First-principles data

According to PET-OMat-S (machine-learned potential), Ti8Si2C3N [Cm] (+4.5% shear strain between [001] and [010]) has an elastic strain energy of 10.85 meV/atom and a shearing stress (τ) of 6.087 GPa.
According to LDA, RuCo3GeSi3 [R3] (-3% biaxial strain in the (0001) plane, other dimensions held) (remark: doubtful) has an elastic strain energy of 36.99 meV/atom and an average in-plane stress (σxx + σyy)/2 (tensile > 0) of -18.53 GPa.
At the SevenNet-0+D3(BJ) (machine-learned potential) level, HfZr3S3Se5 [Cm, #8] (applied [010]–[100] shear of +1.5%) shows an elastic strain energy of 0.140 meV/atom and a shearing stress (τ) of 0.126 GPa.
At the PET-OMat-S (machine-learned potential) level, ScGa2AlN4 [Pm, #6] (applied [100]–[010] shear of +6.75%) shows an elastic strain energy of 13.65 meV/atom and a shearing stress (τ) of 5.248 GPa.
According to BEEF-vdW, TiPtS2Se2 [P-3m1, #164] ((11-20) biaxial strain, ε = -2.25%) has an elastic strain energy of 4.344 meV/atom and an average in-plane stress (σxx + σyy)/2 (tensile > 0) of -1.270 GPa.
According to PET-MAD-S 1.6 (machine-learned potential), Hf2Ti2NbN5 [R-3m, #166] ((0001) biaxial strain, ε = +2.4%) has an elastic strain energy of 13.03 meV/atom and an average in-plane stress (σxx + σyy)/2 (tensile > 0) of 8.144 GPa.
According to PET-MAD-S 1.6 (machine-learned potential), Ba2CuNi3P8 [P-4m2, #115] (-2.4% strain applied along the [110] axis) has an elastic strain energy of 4.088 meV/atom and a tension-positive uniaxial stress of -3.027 GPa.
At the PET-OMat-S (machine-learned potential) level, In4AlAsSb4 [R3m, #160] ((0001) biaxial strain, ε = -1%) shows an elastic strain energy of 1.832 meV/atom and an average in-plane stress (σxx + σyy)/2 (tensile > 0) of -0.895 GPa.
According to r²SCAN, CdHg3Zn4Se8 [P3m1, #156] ((10-10) biaxial strain, ε = +1.6%) has an elastic strain energy of 3.639 meV/atom and an average in-plane stress (σxx + σyy)/2 (tensile > 0) of 1.400 GPa.
At the r²SCAN level, CoIn2 [Fddd, #70] (ε = +1.5% along [001], all other strain components zero) shows an elastic strain energy of 2.093 meV/atom and a tension-positive uniaxial stress of 2.490 GPa.
At the r²SCAN level, Hg4Zn3Se2Te5 [R3m, #160] (applied [1-100]–[0001] shear of +3%) shows an elastic strain energy of 1.316 meV/atom and a shearing stress (τ) of 0.466 GPa.
According to Hartree-Fock, K4WO5 [I4] (+2% biaxial strain in the (110) plane, other dimensions held) has an elastic strain energy of 2.945 meV/atom and an average in-plane stress (σxx + σyy)/2 (tensile > 0) of 1.137 GPa.